DFT results

crystal  system  theory  remark  Δφ_Bn, doped minus clean interface [eV]
Ge(001)/NiGe(001) heterointerface with As atoms occupying Ge sites  1.03×10¹⁴/cm²  HSE06  the Fermi level reaches a band edge; a coarse k-mesh; an idealized interface; the same calculation in r2SCAN failed its lab check  -0.09
platinum substitution for zirconium at the ZrB₂(0001)/GaN(0001) interface  2.85×10¹⁴/cm²  HSE06  carriers limit the shift; a lone dopant may differ; an idealized interface; the same calculation in r2SCAN failed its lab check on Si and Ge  -0.49
interstitial H at the TiN(111)/GaN(101̄0) interface  3.03×10¹⁴/cm²  r2SCAN  a lone dopant may differ; an idealized interface; this method failed its lab check on Si and Ge  -0.10
O interstitial at the A-type CoSi₂(111)/Si(111) interface  1.95×10¹⁴/cm²  HSE06  a lone dopant may differ; an idealized interface; the same calculation in r2SCAN failed its lab check  -0.09
Se in place of As at the interface of Ag(110) on GaAs(110)  2.2×10¹⁴ per cm²  HSE06  a lone dopant may differ; an idealized interface; the same calculation in r2SCAN failed its lab check on Si and Ge  -0.02
Ga_Si substitutional impurity at the ScSi(010)∥Si(001) interface  0.42×10¹⁴/cm²  r2SCAN  the Fermi level reaches a band edge; an idealized interface; this method failed its lab check  0.00
C in place of Si at the interface of C49-TiSi2(021) on Si(110)  0.6×10¹⁴ per cm²  r2SCAN  an idealized interface; this method failed its lab check  0.00
F as an interstitial at the interface of NiSi(001) on Si(001)  0.56×10¹⁴ per cm²  r2SCAN  another sort of site lies lower; a nearly equal site gives another shift; an idealized interface; this method failed its lab check  0.02
PtSi(110) contact on Si₀.₅Ge₀.₅(111) with Sn at the Ge or Si site of the interface  1.25×10¹⁴/cm²  r2SCAN  the Fermi level reaches a band edge; an idealized interface; this method failed its lab check  0.00
Sb_Si substitutional impurity at the PdSi(001)∥Si(111) interface  1.3×10¹⁴/cm²  HSE06  an idealized interface; the same calculation in r2SCAN failed its lab check  -0.08
interfacial hydrogen interstitial in the ZrB₂(0001)/GaN(0001) contact  0.71×10¹⁴/cm²  r2SCAN  an idealized interface; this method failed its lab check on Si and Ge  -0.04
Bi in place of Ge or Si at the interface of PtSi(110) on Si0.5Ge0.5(111)  1.25×10¹⁴ per cm²  HSE06  the Fermi level reaches a band edge; a lone dopant may differ; an idealized interface; the same calculation in r2SCAN failed its lab check  -0.20
interfacial Se occupying the N site at the Pd(001)/GaN(0001) contact  1.42×10¹⁴/cm²  HSE06  a coarse k-mesh; a lone dopant may differ; an idealized interface; the same calculation in r2SCAN failed its lab check on Si and Ge  -0.21
In-for-Si substitution at the TiSi₂(311)/Si(111) interface, TiSi₂ in the C54 phase  1.3×10¹⁴/cm²  r2SCAN  an idealized interface; this method failed its lab check  0.06